Calculated properties

Calculations on the Cu$_{4}$Pt (101) surface (space group I4/mmm, tetragonal) (10.8 Å thick layer) with HSE12s (remark: doubtful: it includes the strain energy of another functional's geometry) yield a surface energy of 1.52 J/m2.

Calculations on MgCdZn2SeS3 (space group Cm) with MACE-MPA-0 (machine-learned potential) yield a volume of 23.3 Å³/atom.

With DFT (PBEsol), we obtain for a (100) film of HgZnSe2 (about 11 Å thick ({10-10} on the underlying hexagonal axes)) a calculated smallest direct gap of 0.850 eV.

Calculations on the (100) surface of Sr2CoOsO6 (space group I4/m) (5.5 Å film) with PBEsol+SOC (remark: doubtful) yield a density of states within about 0.2 eV of the Fermi level of 0.515 states/eV per atom, a largest spin moment on one atom of 2.394 μB and a largest orbital moment on one atom, in size of 0.125 μB.